According to r2SCAN, one impact of a neutral 25 eV Ne atom on hydrogen-terminated silicon (100) in the 2×1 reconstruction (one H at each end of every dimer) (incident along the normal, on a line that passes 1.92 Å from Si 1.2 Å below the top and 0.14 Å from Si 2.5 Å below the top, slab at 0 K, at the moment of the greatest force on the projectile) (remark: not checked against measurements; one trajectory, not a mean) has an E_pot relative to the resting slab plus the isolated projectile of 16.02 eV.

At the r2SCAN+rVV10 on r2SCAN geometries level, one impact of a neutral 25 eV Ar atom on initially bare TiN(100), after 5.6 exchanges per nm² of N for O (incident along the normal, aimed at a point 0.1 Å from the highest Ti atom, on a line that passes 0.10 Å from Ti 0.2 Å below the top and 1.94 Å from N at the top, slab at 0 K, at the moment of the greatest force on the projectile) (remark: not checked against measurements; one trajectory, not a mean) shows an E_pot relative to the resting slab plus the isolated projectile of 15.27 eV.